Calculated properties

| formula | system | functional | remark | IR intensity per cell summed over both in-plane directions [km/mol] |
|---|---|---|---|---|
| alpha-cristobalite SiO$_2$ (101) surface carrying 4.9 × 10¹⁴ single silanols/cm² | band of the bend of OH bonded to Si (mixed with the motion of the slab's own bonds; one mode per cell) at the reacting site before the step O-HfCl3* + H → O-HfCl2* + HCl (earlier: HfCl4 binds at O-H and loses Cl as HCl), simulation cell of 1.6 nm² | GGA-PBEsol | not checked against measurements; less sure, as it couples to atoms that were held; rough, from few k-points | 370 |